First-principles data

Task: estimate the LDA result for Mo incorporated on the Zr sublattice in AgPdZr in No. 129 (substituted fraction x = 1/8).
Answer: electronic density of states near the Fermi level (within about 0.4 eV) 0.530 states/eV per atom

Task: estimate the HSE06 result for the CdCu₂GeS₃Se(010) surface in No. 8 (11.7 Å thin film).
Answer: surface energy 0.5 J m⁻²

Task: estimate the PBEsol+SOC result for Pd₃Ni₃Co₂ in No. 10.
Answer: electronic density of states near the Fermi level (within about 0.4 eV) 1.280 states/eV per atom, largest local magnetic moment (spin contribution) 1.840 μB and largest absolute orbital contribution to an atom's magnetic moment 0.075 μB

Q: What does SevenNet-0 (machine-learned potential) give for the Al₂CuRu₃(112̄0) surface in No. 164 (8.4 Å thin film)?
A: The surface energy is 1.8 J m⁻².

Task: estimate the HSE06 result for a (101̄0)-cut slab of Sn₂Pd₆Si (film thickness ~12 Å, plane indexed on the ordered lattice, Ni replacing the outermost Pd atoms).
Answer: work function φ 4.6 eV

Task: estimate the rVV10 result for an atomically thin sheet of TiSTe in No. 166 (1-layer).
Answer: formation energy from the elements -1.0 eV per atom

Q: What does HSE12s give for an atomically thin sheet of Sn₃Se₄ in No. 166 (number of layers: 2) (remark: doubtful)?
A: The electronic density of states near the Fermi level (within about 0.2 eV) is 0.365 states/eV per atom.

Task: estimate the mBEEF result for L21 AlNi₂Sc (remark: doubtful: it includes the strain energy of another functional's geometry).
Answer: formation energy from the elements -0.7 eV per atom